Calculated properties

formula; symmetry; case; functional; remark; ²⁹Si Fermi contact term [MHz]; A_dip(²⁹Si) (A∥ = A_iso + 2A_dip) [MHz]
4H-SiC; -; N–Ti defect pair (N_i–Ti_Si), 4H polytype, charge 0, spin 1/2, on the quasi-cubic site of Si, about Cs symmetry, nucleus: Si with 1 N at 1.67 Å and 3 C at 1.85 to 1.86 Å, 1.67 Å from the atom with the most spin; PBEsol on HSE06 geometries; the isotropic part lacks core polarization; 13.2; 0.45
diamond cubic Si; Fd-3m; Bi on Si's site next to Te on Si's site, charge 0, spin 1/2, about C3v symmetry, nucleus: Si with 3 Si at 2.33 to 2.34 Å and 1 Te at 2.58 Å, with the most spin, mean of 3 alike; DD-PBE0 on HSE06 geometries; "probably depends on the cell's size; the isotropic part lacks core polarization"; -8.15; -9.12